According to MACE-MPA-0 (machine-learned potential), K2AcLaS4 (P2/m) has a bulk modulus of 33 GPa.
At the DFT-HSE06 level, Pd3Al (Pm-3m) (remark: without LO-TO splitting) shows a highest zone-center phonon frequency of 229 cm⁻¹.
At the DFT-r2SCAN level, Pb7Ge4Si (P3m1) shows a formation energy of 0.30 eV per atom.
At the CAM-B3LYP+SOC level, InAl3AsSb3 (R3m) shows a calculated band gap of 3.34 eV.
According to PET-OMat-S+D3(BJ) (machine-learned potential), ordered SiTe0.5S1.5 (Cm) (remark: doubtful: the cell and its end members may not have kept one structure) has an energy of mixing from SiS2 and SiTe2 in the Ibam structure of 27.93 meV/atom.
At the DFT-r2SCAN level, wurtzite-derived Zn2PN3 (+2% strain along [100], no Poisson relaxation) shows a lowest optical phonon at the zone centre (negative if imaginary) of 128.5 cm⁻¹, a mean electronic relative permittivity of 5.052 and a long-wavelength refractive index (mean over directions) of 2.248.
At the DFT-HSE06 level, Ti2MoSi6 (C222) shows a density of states within about 0.2 eV of the Fermi level of 0.225 states/eV per atom.
According to DFT-PBEsol, FePd (I41/amd) (+0.5% biaxial strain in the (001) plane) has a volume of 13.3 Å³ per atom.
At the PET-OMat-S (machine-learned potential) level, MgZn3Zr4Rh4 (I4mm) (-1.6% uniaxial strain along [001]) (remark: without LO-TO splitting) shows a highest zone-center phonon frequency of 297 cm⁻¹.
At the DFT-r2SCAN level, In5N4P (R3m) (-2.25% strain applied along the [0001] axis) shows a mean transverse strain of 0.614 %.
At the DFT-PBEsol level, PtIr (Pmmn) shows a density of states within about 0.2 eV of the Fermi level of 1.102 states/eV per atom, a mean Fermi velocity of 4.091 10⁵ m/s, a Drude plasma energy (mean over directions) of 6.908 eV and a resistivity times mean free path, ρλ (mean over directions) of 5.710 10⁻¹⁶ Ω m².
According to MACE-MPA-0 (machine-learned potential), Ba3Sc2ZrO9 (P-3m1) has a volume of 15.1 Å³ per atom.
At the rVV10 level, In3GaTe10 (Cm) shows a calculated band gap of 0.60 eV.
At the DFT-r2SCAN level, HfZr2N4 (Cm) shows a volume of 13.4 Å³ per atom.
At the SevenNet-l3i5 (machine-learned potential) level, Zr6CN5 (P4/mmm) shows an elastic constant C44 of 103.4 GPa, a Poisson's ratio (Hill average) of 0.280, a longitudinal speed of sound in a polycrystal of 7.640 km/s, a transverse speed of sound in a polycrystal of 4.225 km/s and an elastic Debye temperature of 604.6 K.
According to DFT-r2SCAN, TaSi5Mo2Ru4 (I4/mmm) has a density of states within about 0.4 eV of the Fermi level of 0.451 states/eV per atom.
At the TM level, HfZrV10 (C2/m) (+1.6% biaxial strain in the (001) plane, other dimensions held) shows a density of states within about 0.4 eV of the Fermi level of 1.669 states/eV per atom.
According to DFT-r2SCAN, Mn2AlGe (I4mm) (+2% strain along [110], no Poisson relaxation) has a mean Fermi velocity of 2.021 10⁵ m/s, an energy relative to the unstrained cell of 4.838 meV/atom and a uniaxial stress, positive in tension of 5.758 GPa.
According to DFT-r2SCAN, beta-HgS (F-43m) (+2% biaxial strain in the (001) plane) has a density of 7.364 g/cm³, a mean distance to the nearest neighbour of 2.575 Å, a shortest distance from Hg to its first shell of neighbours of 2.575 Å, a longest distance from Hg to its first shell of neighbours of 2.575 Å and a strain normal to the (001) plane of -3.201 %. In the lab, unstrained HgS (cubic, black, F-43m) shows a density of 7.73 g/cm³ (293 K).
According to DFT-HSE06, SnSi2 (C2/m) has a calculated smallest direct gap of 1.198 eV.
At the DFT-HSE06 level, Cd6S5Se (C2/m) shows a calculated band gap of 0.95 eV.
According to DFT-PBEsol, KMgCuS2 (P2/c) (P = 1.5 GPa) has a lowest optical phonon at the zone centre (negative if imaginary) of -28.20 cm⁻¹.
According to DFT-HSE06, Sr4CoAu (P4/mmm) has a calculated band gap of 0.00 eV.
At the EAM (force field) level, CoNi3Cu2 (P2/m) shows a shear modulus (Hill average) of 75.32 GPa, a Young's modulus (Hill average) of 195.6 GPa, a Poisson's ratio (Hill average) of 0.298, a longitudinal speed of sound in a polycrystal of 5.420 km/s, a transverse speed of sound in a polycrystal of 2.905 km/s and an elastic Debye temperature of 431.3 K.